First-principles data

- Si dangling bond (backed by three C) with N in place of the Si near the interface of SiO2 on the polar faces of 4H-SiC (model 2), interface 1 (SiO2 on the silicon face, (0001), of 4H-SiC), 0.8 Å into the 4H-SiC: TASK (remark: one site in one model; the same calculation in HSE06 missed its lab check) E_t − E_v (+1/0), 4H-SiC 0.45 eV, E_t − E_v (0/-1), 4H-SiC 2.71 eV